First-principles data

When the reaction Zr(OCH3)* + F* + CH3OH(g) → Zr(OCH3)2* + HF(g) at a top Zr atom (originally bonded to 6 F) on amorphous-phase ZrF4 (1.39 nm² cell) is calculated with r2SCAN+rVV10 (remark: not checked against measurements; one site of one small amorphous model), the reaction energy of ligand uptake is 0.22 eV.